HfSe<sub>6</sub>SnZr (#8), atomically thin sheet, 2 layers by PBE+D3(BJ) -> ionization potential 5.7 eV